Computed values

At the r2SCAN+rVV10 level, one Kr atom in amorphous organosilicate dielectric (SiCOH) containing one -CH3 group per silicon atom (simulated as Si22C22O33H66) (at rest in the lowest-energy site of one cell, centered 2.09 Å from the nearest atom of the pristine glass, shortest contact Kr–H 2.81 Å) (remark: the glass is a bond-switching model) shows a net Bader charge of the krypton atom of 0.01 e, a maximum displacement magnitude among the glass matrix atoms of 0.91 Å and a glass strain energy of 0.10 eV.
According to r2SCAN+rVV10, one Kr atom in glassy SnO2 (at one cell's bottleneck, in a ring of 5 Sn and 5 O atoms, centred 1.64 Å from the nearest atom of the undisturbed glass, closest contact Kr to O 2.59 Å, at the transition state) (remark: a learned potential made the glass; bonds of the glass change) has a net Bader charge of the krypton atom of 0.02 e, a maximum displacement magnitude among the glass matrix atoms of 0.97 Å and a glass strain energy of 2.10 eV.
According to r2SCAN+rVV10, one Kr atom in amorphous InGaZnO4 (at one cell's bottleneck, in a ring of 3 In, 3 Zn and 6 O atoms, centred 2.04 Å from the nearest atom of the undisturbed glass, closest contact Kr to O 2.64 Å, at the transition state) (remark: a learned potential made the glass; bonds of the glass change; a lower path may be missing) has a net Bader charge of the krypton atom of 0.04 e, a maximum displacement magnitude among the glass matrix atoms of 1.82 Å, a glass strain energy of 3.79 eV and a strain energy not recovered on removing the gas of 0.52 eV.